Calculated properties

When clinosafflorite (CoAs2) (+1% strain along [010], no Poisson relaxation) is calculated with HSE06, the computed direct band gap is 0.376 eV. In experiments on unstrained CoAs2 (P21/c), the band gap is 0.35 eV (thermal gap, approximate).

When POFCl2 (P21/c) (at 8 GPa) is calculated with HSE06+D3(BJ), the computed direct band gap is 7.325 eV.

When Sr2IBr3 (P-4m2) is calculated with DD-PBE0, the computed direct band gap is 6.020 eV.

We ran optB88-vdW on RbAgMgCl4 (I4mm) and found that its computed direct band gap is 2.889 eV.

We ran HSE06 on MgHg2ZnS4 (P3m1) and found that its computed direct band gap is 1.390 eV.

We ran TASK on wurtzite CdS (P63mc) (+1% uniaxial strain along [11-20]) and found that its computed direct band gap is 2.699 eV. When unstrained CdS (wurtzite, P63mc) is measured, the band gap is 2.42 eV (at Γ).

When Al6P5As (P3m1) (at 0.5 GPa) is calculated with HSE06, the computed direct band gap is 3.026 eV.

We ran B3PW91 on Ga3NP2 (C222) and found that its computed direct band gap is 1.329 eV.

We ran LDA on CdSn2I6 (C2/m) (under uniaxial strain of -1% in the [100] direction) and found that its computed direct band gap is 1.903 eV.

When CdAu2GeS2Se2 (C2) is calculated with PBEsol, the computed direct band gap is 0.763 eV.

When KSrAs (F-43m) is calculated with QSGW, the computed direct band gap is 2.726 eV.

When AgAsF4 (P4/mmm) is calculated with r2SCAN+SOC, the computed direct band gap is 1.722 eV.

When AlB4N5 (R3m) ((0001) in-plane biaxial strain of +0.5%) is calculated with HSE06, the computed direct band gap is 5.598 eV.

When BaHSBr (P6_3mc) (keeping the BaHSI lattice) is calculated with HSE06, the computed direct band gap is 4.988 eV.

We ran HSE06 on Cs2TeS2 (Cmc21) and found that its computed direct band gap is 2.138 eV.

We ran HSE06 on PbGeSi4 (P3m1) (remark: doubtful) and found that its computed direct band gap is 0.227 eV.

We ran HSE06 on SnGeO4 (I-4m2) (at 20 GPa) and found that its computed direct band gap is 4.935 eV.

When CsAlSe3 (Cc) ((001) in-plane biaxial strain of +0.8%) is calculated with AM05, the computed direct band gap is 1.786 eV.

We ran ωB97X on KCdClBr2 (P2_1/m) (keeping the RbCdClBr2 lattice) and found that its computed direct band gap is 8.765 eV.

When LiMgHgSb (F-43m) is calculated with HSE06, the computed direct band gap is 0.465 eV.

We ran HSE06+D3(BJ) on SnPtS2TeSe (C2/m) (under uniaxial strain of +2.4% in the [010] direction) and found that its computed direct band gap is 0.969 eV.

We ran HSE06 on CdAl4As4S (R3m) and found that its computed direct band gap is 2.391 eV and its harmonic mean of the directional hole effective masses is 0.323 m₀.

We ran HSE06 on tetragonal BaWO4 and found that its computed direct band gap is 6.381 eV.

We ran GFN1-xTB (tight binding) on B3N2As (I-4m2) (under uniaxial strain of -1.2% in the [001] direction) and found that its computed direct band gap is 3.351 eV.

We ran DSH+SOC on Cu2Ga2STe3 (C2) (+1% biaxial strain in the (001) plane) and found that its computed direct band gap is 1.540 eV.

When Au2InAlS2Se2 (C2) is calculated with revTPSS, the computed direct band gap is 1.918 eV.

When ZrSnO4 (I-4m2) ((001) in-plane biaxial strain of +0.8%) is calculated with HSE06, the computed direct band gap is 5.202 eV.

When In3Ga5P2As6 (R3m) (pressure: 3 GPa) is calculated with LDA (remark: doubtful: the gap is so narrow that the bands may be crossed or inverted), the computed direct band gap is 0.087 eV.

When Na2HfI6 (R-3) is calculated with r²SCAN, the computed direct band gap is 2.539 eV.

We ran PBEsol on Sr2GeSe3 (P-3m1) (on the lattice of Sr2SnSe3) and found that its computed direct band gap is 1.483 eV.

When MgCd3F8 (Immm) is calculated with PBEsol, the computed direct band gap is 3.527 eV.

When Sc5Ga3N8 (Pmmm) is calculated with r2SCAN0, the computed direct band gap is 2.782 eV.